Calculated properties

The reaction Si(nPr)(OMe)3 → C6H15O3Si* + H* (by C-H scission, with the H going to the surface's N; Si(nPr)(OMe)3 = trimethoxy(propyl)silane) on bare cubic TaN(100), distorted (1.54 nm² periodic slab model) was studied in rev-vdW-DF2//r2SCAN+rVV10 (remark: r2SCAN+rVV10 missed its lab check on barriers; a structure isn't fully relaxed; its electronic state is in doubt; the ideal slab's distortion is peculiar to this cell), where its activation energy from the adsorbed state equals 1.62 eV and its transition-state energy referenced to the reactants at infinite separation equals -1.20 eV.